Q: What does MS-B86bl give for Na$_{6}$Np$_{2}$O$_{7}$N [Cm] (middle one of the dopant pairs)?
A: The total spin magnetic moment of the cell is 6 μ_B and the maximum local spin moment is 2.078 μ_B.

Task: estimate the PBEsol+SOC result for a nickel atom occupying a silicon lattice site in chalcopyrite magnesium silicon phosphide (1 out of 16).
Answer: total spin magnetic moment of the cell 1.996 μ_B, maximum local spin moment 0.669 μ_B and largest orbital moment magnitude on any atom 0.029 μ_B

Q: What does PBEsol give for a neutral oxygen monovacancy (site 1 of 7) in sodium hexatitanate [C2/m] (calculated in a cell of 42 atoms)?
A: The total spin magnetic moment of the cell is 2 μ_B and the maximum local spin moment is 0.300 μ_B.

Q: What does HISS give for a zirconium atom occupying an americium lattice site in RbAmCO$_{5}$ [P6$_{3}$/mmc] (16.7% Zr-doped)?
A: The total spin magnetic moment of the cell is 19 μ_B and the maximum local spin moment is 3.397 μ_B.